DFT results

the rhombohedral alumina(0001)/hafnium disulfide (0001) interface was studied in r²SCAN+rVV10 with HSE06 band edges, where its valence band offset ΔEv (positive if lower in HfS₂) equals -0.637 eV and its conduction band offset ΔEc (positive if lower in HfS₂) equals 5.71 eV.
the Ca₄As₂O(101)/magnesium antimonide (011̄1) interface, coincidence cell 2 was studied in r²SCAN+rVV10 with HSE06 band edges, where its valence band offset ΔEv (positive if lower in Mg₃Sb₂) equals 0.529 eV and its conduction band offset ΔEc (positive if lower in Mg₃Sb₂) equals 1.87 eV.
Within r²SCAN+rVV10 with HSE06 band edges, the cadmium cyanamide (011̄2)/Ba₄As₂O(001) interface is found to have a valence band offset ΔEv (positive if lower in Ba₄As₂O) of -1.00 eV and a conduction band offset ΔEc (positive if lower in Ba₄As₂O) of 1.46 eV.
P63/mmc MoSe2(0001) on Pm-3m CsAu(110), fit 2 was studied in r²SCAN+rVV10 with HSE06 band edges, where its valence band offset ΔEv (positive if lower in CsAu) equals -1.13 eV and its conduction band offset ΔEc (positive if lower in CsAu) equals -0.795 eV.
Within r²SCAN+rVV10 with HSE06 band edges, the aluminum carbide (0001)/MgPSe₃(0001) interface is found to have a valence band offset ΔEv (positive if lower in MgPSe₃) of 2.26 eV and a conduction band offset ΔEc (positive if lower in MgPSe₃) of 1.40 eV.
Within r²SCAN+rVV10 with HSE06 band edges, P-4m2 AlInP2(100) [zincblende (110)] on Fd-3m Si(100) is found to have a valence band offset ΔEv (positive if lower in Si) of -0.445 eV and a conduction band offset ΔEc (positive if lower in Si) of 0.626 eV.
Within r²SCAN+rVV10 with HSE06 band edges, the cubic lanthanum aluminate (100)/AlGaN₂(100) [wurtzite (11-20)] interface is found to have a valence band offset ΔEv (positive if lower in AlGaN₂) of -1.91 eV and a conduction band offset ΔEc (positive if lower in AlGaN₂) of -1.43 eV.
the ScPdSb(100)/tetragonal barium titanate (100) interface was studied in r²SCAN+rVV10 with HSE06 band edges, where its valence band offset ΔEv (positive if lower in BaTiO₃) equals 3.53 eV and its conduction band offset ΔEc (positive if lower in BaTiO₃) equals 0.643 eV.
Within r²SCAN+rVV10 with HSE06 band edges, Pnma MoO3(100) on Fm-3m Mg2Si(111) is found to have a valence band offset ΔEv (positive if lower in Mg₂Si) of -2.75 eV and a conduction band offset ΔEc (positive if lower in Mg₂Si) of -0.0802 eV.
Within r²SCAN+rVV10 with HSE06 band edges, the Ga₃PO₇(112̄0)/Ag₂SiS₃(001) interface is found to have a valence band offset ΔEv (positive if lower in Ag₂SiS₃) of -1.80 eV and a conduction band offset ΔEc (positive if lower in Ag₂SiS₃) of 1.16 eV.
Within r²SCAN+rVV10 with HSE06 band edges, I4/mmm Bi2O2Te(112) on P63/mmc MoSe2(0001) is found to have a valence band offset ΔEv (positive if lower in MoSe₂) of 0.671 eV and a conduction band offset ΔEc (positive if lower in MoSe₂) of -0.529 eV.
As measured, the interface of Ge with ZrO2 has a valence band offset of 3.36 eV (Ge's edge is the higher, film, oxide grown by PLD, XPS) and a conduction band offset of 1.79 eV (ZrO2's edge is the higher, PLD film, XPS). Within r²SCAN+rVV10 with HSE06 band edges, the germanium(100)/tetragonal zirconia(001) interface is found to have a valence band offset ΔEv (positive if lower in ZrO₂) of 4.58 eV and a conduction band offset ΔEc (positive if lower in ZrO₂) of -0.443 eV.